Simulation summary

Compound	Space group	System	Functional	Formation energy [eV]
NaAg<sub>2</sub>SbBr<sub>6</sub>	R3	neutral Ag vacancy (V<sub>Ag</sub>) (site 2 of 2), 30-atom cell, from the pure elements	r2SCAN+D3(BJ)-ATM	0.88